formula	space group	case	functional	result	experiment
CaSiN<sub>2</sub>	I-42d, #122	Ge atom occupying a Si lattice site, substituted fraction x = 1/16	DD-r2SCANH	calculated maximum bandgap in the neighbourhood of the Fermi energy 6.188 eV; calculated energy gap between occupied and unoccupied states 6.188 eV	undoped CaSiN2 (orthorhombic, Pbca): optical gap = 4.16 eV (approximate value, diffuse reflection spectrum)
Au<sub>5</sub>Cu<sub>3</sub>	P4/mmm, #123	Ag atom occupying a Cu lattice site (site 1 of 2), 16.7% Ag doping	r²SCAN	lattice parameter a 2.868 Å; unit-cell edge length c 15.25 Å; average of the 12 shortest interatomic distances from the doping site 2.828 Å; change in cell volume per atom 2.472 %	-
ordered CdS<sub>0.2</sub>Se<sub>0.8</sub>	I-4, #82	-	r²SCAN	lattice parameter a 9.614 Å; unit-cell edge length c 6.082 Å	-
Hf<sub>3</sub>In	P6<sub>3</sub>/mmc, #194	-	SevenNet-0 (machine-learned potential)	bulk elastic modulus 111 GPa	-